DFT results

Compound; Symmetry; Method; net magnetization [Bohr magnetons per atom]
Sc(C2N3)(CN2); Pmma; r2SCAN+rVV10; 0.00
ScTa3Fe6Co2; P3m1; r2SCAN; 1.31
Th2Mn3Ni7; P-62m; r2SCAN; 0.00
Cu2Mo2O5; No. 12; r2SCAN; 0.00
FrK2As; No. 225; PBEsol; 0.00
ThFe2Ge2; No. 139; r2SCAN; 0.00
Zn2ZrO4; No. 58; r2SCAN; 0.00
Rb2Mg3GeP4; No. 21; r2SCAN+rVV10; 0.00